Compound & Symmetry & Case & Functional & Remark & Result \\
\hline
monoclinic Ga$_{2}$O$_{3}$ & - & Ti$_{\mathrm{Ga}}$–In$_{\mathrm{Ga}}$ center, charge +1, on the Ga site with 6 O at 1.94 to 2.07 Å, atom: Ti with 6 O at 1.87 to 2.09 Å, part of the defect & r²SCAN ΔSCF & such values missed their lab check, which had only other elements & Ti 2p core-level binding energy shift relative to substitutional Ti on the Ga site in charge state +1 -0.03 eV; Ti 2p BE shift due to initial-state effects, relative to the Ti-on-Ga defect at q = +1 -0.04 eV; final-state contribution to the Ti 2p core-level shift relative to Ti on the Ga site in charge state +1 0.01 eV \\
amorphous InGaO_x (In/Ga = 3/1) & - & O atom (bonded to 4 In; 2.70 Å from the defect) at interstitial H (charge +1; as a hydroxyl; nearest metals In at 2.5 Å, In at 2.7 Å, In at 2.9 Å, In at 3.0 Å and In at 3.1 Å) & DFT-r2SCAN & such values missed their lab check; a learned potential made the glass & ¹⁷O QCC (C_Q) 1.12 MHz; EFG asymmetry parameter η 0.13 \\
c-In$_{2}$O$_{3}$ & - & vanadium incorporated on the In sublattice, charge 0, spin 1, on the In site with 6 O at a mean 2.19 Å, about C2 symmetry, nucleus: In with 6 O at 2.16 to 2.21 Å, 3.34 Å from the atom with the most spin, mean of 2 alike & r²SCAN on HSE06 geometries & - & C$_{Q}$(¹¹⁵In) 156 MHz; integrated spin magnetization in the atom's Voronoi volume 0.006 electrons \\
the reaction Cu(hfac)(vtms)(g) + 11/6 [AlH(CH3)2]3(g) → CuAl2(s) + AlH2(hfac)(g) + 5/2 Al(CH3)3(g) + vtms(g) + 7/2 CH4(g) & - & hfac: hexafluoroacetylacetonate, vtms: vinyltrimethylsilane, SiC5H12 & CCSD(T) with measured sublimation enthalpies and rev-vdW-DF2's formation energy of the solid & - & Δ$_{r}$H(298 K) -1.02 eV \\
wurtzite GaN & - & Rh$_{\mathrm{i}}$, charge 0, spin 1/2, about C1 symmetry, nucleus: Ga with 4 N at 1.91 to 1.95 Å, 4.16 Å from the atom with the most spin & r²SCAN on HSE06 geometries & - & ⁶⁹Ga quadrupole coupling constant -4.03 MHz; integrated spin magnetization in the atom's Voronoi volume 0.010 electrons \\
β-Si3N4(0001) with 6.0 Si-H and 6.0 NH per nm² & - & surface Si atom (bonded to 3 N, and to O of the adsorbate; 0.1 Å below the adsorbate-free surface's top heavy atom) beside reacted O3 (split into OH (with H from the slab, on Si), O (on Si) and O (on N)), coverage 0.67 × 10¹⁴ cm⁻² & PBEsol ΔSCF on r²SCAN+rVV10 geometries & its lab check passed, but had no case like this; other products may be lower & E$_{B}$(Si 2p3/2) (adsorbate-free surface E$_{vac}$ = 0, calibrated to one experimental line) 105.94 eV; Si 2p3/2 relative binding energy (substrate line set to zero) 0.44 eV \\
substitution of Si by Cu at the coincidence interface formed by the Si-terminated (111) surface of CoSi$_{2}$ and the (0001) surface of Ru & - & area per solute 0.86 nm², surface cell ratio 7:13, relative rotation 5.2°, residual Ru strain 2% / 2% & DFT-r2SCAN & not checked against measurements; an idealized interface, with no sites tried inside the Ru; the conductor would break within itself first & ΔE$_{FS}$ of a substitutional solute, bulk CoSi$_{2}$ site to CoSi$_{2}$ fracture surface (negative if bound) -0.26 eV \\
monoclinic ZrO2 & P21/c & Sc on Zr's site next to Ti on Zr's site, charge 0, spin 1/2, about C1 symmetry, nucleus: Sc with 7 O at 2.12 to 2.34 Å, part of the defect, 2.19 Å from the atom with the most spin & DFT-HSE06 & a lower, rearranged state exists & integrated spin magnetization in the atom's Voronoi volume -0.007 electrons; s contribution to the site's PAW-sphere spin magnetisation -0.001 electrons; atomic p spin population ρ$_{p}$ (PAW sphere) -0.002 electrons; d-projected spin magnetization within the atom's PAW sphere -0.008 electrons \\